Simulation summary

amorphous InGaZnO₄ (a-InGaZnO₄), Ga atom (bonded to 4 O; 2.59 Å from the defect) at interstitial H (charge +1; as a hydroxyl; nearest metals Ga at 2.3 Å, In at 2.6 Å, Ga at 2.6 Å, Zn at 2.7 Å and Ga at 2.9 Å) by r2SCAN meta-GGA (remark: such values missed their lab check; a learned potential made the glass) => C_Q (e²qQ/h) of ⁷¹Ga 20.2 MHz, quadrupolar asymmetry parameter ηQ 0.84
HNEt2 adsorbed on α-cristobalite SiO2(101) with 2.4 OSiMe3 and 2.4 OH per nm², intact molecule, surface coverage 0.61 nm^-2 by ωB97M-V//r2SCAN+rVV10 (remark: not checked against measurements; distant slab atoms move, so it may depend on the cell's size; one of several forms of this termination) => adsorption energy, negative when adsorption is favourable -0.87 eV
clean (0001) surface of ruthenium, reaction Hf(OiPr)4 → Hf(OiPr)3* + OiPr* (Hf(OiPr)4 = tetraisopropoxohafnium) at a full inhibitor layer of butanethiol (bound by BuSH → C4H9S* + ½ H2; 5.7 per nm²), surface cell area 1.57 nm², p = 10 Pa by transition-state theory on rev-vdW-DF2//r2SCAN+rVV10 (remark: not checked against measurements; a surface atom is drawn up, over an unknown barrier; from a constrained structure, not a true saddle; its electronic state is in doubt; the final products' energy is unknown; with estimated vibrations) => base-10 logarithm of the per-site net rate in s⁻¹ at 150 °C, assuming no competing reactions -97.3, base-10 logarithm of the per-site net rate in s⁻¹ at 250 °C, assuming no competing reactions -79.8, base-10 logarithm of the per-site net rate in s⁻¹ at 350 °C, assuming no competing reactions -67.8
β-Si₃N₄, Ptᵢ, μ_tot(q = +2) = 0 μB, μ_tot(q = +1) = 1 μB by r2SCAN meta-GGA (remark: the spin is unsure; this method missed its lab check) => ε(2+/1+) − Ev 0.34 eV, Ec − ε(2+/1+) 4.65 eV
the reaction Al(CH3)* + H* → Al* + CH4* on Mo(110) by optB88-vdW//rev-vdW-DF2 (remark: the same calculation in rev-vdW-DF2 missed its lab check; only an estimate, as no saddle converged) => ETS − EIS, with the reactants adsorbed separately as the initial state 1.45 eV
dissociative electron attachment to gas-phase NCO yielding O⁻ and CN, parent molecule: the neutral radical of the isocyanato ligand by CCSD(T)//ωB97X-D3(BJ) (remark: not checked against measurements) => minimum energy thermochemically required for the reaction at 0 K 4.30 eV
amorphous In-Ga-Zn oxide (In:Ga:Zn = 4:1:1), O atom (neighbours Ga at 1.86 Å (which has 4 O), Zn at 2.01 Å (4 O), In at 2.14 Å (5 O), In at 2.28 Å (5 O); 2.78 Å from the defect) at an O vacancy holding one H (charge +1; as H on metal; the missing O was bonded to 3 In and 1 Ga; nearest metals In at 2.2 Å, In at 2.2 Å, In at 2.3 Å, Ga at 2.4 Å and In at 3.1 Å) by r2SCAN meta-GGA (remark: such values missed their lab check; a learned potential made the glass) => ¹⁷O NMR quadrupolar coupling parameter C_Q -2.94 MHz, quadrupolar asymmetry parameter ηQ 0.60
gaseous GaH2Br, name: bromodihydridogallium by CCSD(T)//ωB97X-D3(BJ) => vertical ionization energy 10.50 eV
one Al atom on free-standing pristine monolayer 1H-WSe₂, at 6% biaxial tension by RPBE on r2SCAN+rVV10 geometries (remark: not checked against measurements) => energy barrier for passing through the monolayer from its lowest-energy site 1.73 eV
host-network oxygen near the interface of a-InGaZn₄O₇ covered by a-Al₂O₃, 3.0 Å into the amorphous Al2O3 from interface 1, total charge +1, reaction: O-H → H on another O, sought towards the channel's middle by HISS + transition-state theory with a kT/h prefactor (remark: one path at one site in one model; not checked against measurements) => log10 kf (kf in s⁻¹, ZPE-corrected) at 125 °C 10.6, log10 kf (kf in s⁻¹, ZPE-corrected) at 400 °C 11.8, log10 of the ZPE-corrected reverse rate constant in s⁻¹ at 125 °C -8.2, log10 of the ZPE-corrected reverse rate constant in s⁻¹ at 400 °C 0.7
zinc blende GaAs, (V_As–V_Ga) defect complex, charge -1, spin 1/2, about Cs symmetry, nucleus: Ga with 4 As at 2.45 to 2.47 Å, 4.07 Å from the atom with the most spin by r2SCAN on HSE06 geometries (remark: this charge is never the stable one) => ∫(ρ↑ − ρ↓) dV over the atom's Voronoi cell 0.021 electrons
amorphous HfO₂ bearing 6.7 fluorine atoms per square nanometer, Si atom (bonded to N and 3 C) of intact adsorbed SiMe3(NMe2), θ = 0.84 nm⁻² by PBEsol ΔSCF on r2SCAN+rVV10 geometries (remark: its lab check passed, but had no case like this; one small patch, and a learned potential made the glass; the surface is metastable, as it has a lower form) => EB(Si 2p3/2) (adsorbate-free surface E_vac = 0, calibrated to one experimental line) 106.49 eV
wurtzite AlN (No. 186), Cl_N, direction-averaged, defect charge +2, carrier-phonon scattering not included by HSE06 (partly with r2SCAN force constants) + T-matrix and Boltzmann transport (remark: the same calculation in r2SCAN missed its lab check on dopants that give free carriers; the defect's scattering is probably a little low) => κ_lat(300 K) at a defect concentration of 1×10¹⁷ cm⁻³ 339 W/mK, kL (300 K, defect conc. 1e18 cm⁻³) 333 W/mK, phonon contribution to the thermal conductivity at 300 K with 1 × 10¹⁹ defects per cm³ 287 W/mK, lattice thermal conductivity at 300 K for a defect concentration of 1 × 10²⁰ cm⁻³ 167 W/mK, lattice part of the thermal conductivity at 300 K with 1 × 10²¹ defects per cm³ 71.1 W/mK
polar orthorhombic (Pca21) ZrO2, (001) film at +3% biaxial strain, uniform polarization reversal with the polar and spacer layers swapping roles by r2SCAN meta-GGA (remark: the same calculation in r2SCAN+rVV10 missed its lab check; real films switch at far lower fields) => ideal coercive field from the steepest point of the switching energy profile, forward 34.2 MV/cm, Ec,int from the path's maximum slope, backward direction 30.5 MV/cm
diamond cubic Si (Fd-3m), interstitial Ta, charge +2, spin 3/2, about Td symmetry, nucleus: Si with 4 Si at 2.35 to 2.44 Å and 1 Ta at 2.79 Å, 2.79 Å from the atom with the most spin, mean of 6 alike by r2SCAN on HSE06 geometries (remark: sensitive to the k-mesh) => ∫(ρ↑ − ρ↓) dV over the atom's Voronoi cell 0.137 electrons
the Al-terminated θ-CuAl2(110) / 4 atomic planes of hcp Ti(0001) / Al-terminated θ-CuAl2(110) junction, listed from the bottom up, matched at 1:3:1 surface cells, strained by up to 3.7%, close-packed rows parallel by r2SCAN meta-GGA (remark: an idealized interface) => interlayer spacing (between the lower CuAl2 and the Ti) 2.05 Å, minimum interatomic distance d_min(Al–Ti) from the lower CuAl₂ slab to the Ti layer 2.68 Å, minimum interatomic distance d_min(Cu–Ti) from the lower CuAl₂ slab to the Ti layer 2.79 Å
gaseous BCl(OH2), name: aquachloroboron by B2GP-PLYP-D3(BJ)//ωB97X-D3(BJ) (remark: not checked against measurements) => vertical ionization energy 10.33 eV, first adiabatic ionization energy 7.22 eV, vertical electron affinity 0.13 eV
TiO₂ (rutile, P4₂/mnm, clean (110) surface), in-plane supercell area: 1.15 nm2 by r2SCAN+rVV10 (remark: sensitive to the slab's thickness) => valence band maximum of the slab's upper half relative to vacuum -7.93 eV, conduction band edge of the slab's upper half on the absolute (vacuum) scale -5.29 eV
gas-phase dissociation BMeBr → BBr + CH3 by ωB97M-V//ωB97X-D3(BJ) (remark: not checked against measurements) => bond dissociation energy at 0 K 2.80 eV
wurtzite GaN, Cᵢ by G₀W₀@r2SCAN + r2SCAN relaxation energies (remark: a lower state may be missing; the host's gap may be too narrow; not converged with the cell's size; not checked against measurements) => ε(2+/1+) − Ev 1.66 eV
Σ5 (001) twist grain boundary in fluorite CoSi2 by r2SCAN meta-GGA (remark: a lower structure may exist) => minimum Co-Co internuclear distance 2.57 Å, d_min(Co-Si) 2.16 Å, minimum Si-Si internuclear distance 2.45 Å
4H-SiC (P63mc), Nb on C's site, 4H polytype, quasi-cubic (k) C site, charge +2, 1 unpaired electron, Nb relaxed off the site by r2SCAN + T-matrix (remark: not checked against measurements; the defect's scattering is probably a little low; a weak resonance can come from the cell's size; leaves out scattering by the defect's spin or reorientation) => phonon frequency at the scattering resonance 4.5 THz
the reaction CH3CH2CH2* → CH3CHCH2* + H* on Si-terminated tetragonal WSi2(112) by RPBE//rev-vdW-DF2 (remark: not checked against measurements) => reaction energy with each species adsorbed separately 0.34 eV
Cl-covered Ir(111) at a coverage of 3.9 Cl atoms/nm², starting from the clean surface, reaction HCl(g) → Cl(surface) + 1/2 H2(g), in-plane supercell area: 0.76 nm2 by r2SCAN+rVV10 (remark: this method missed its lab check) => mean reaction energy between zero coverage and this coverage -1.03 eV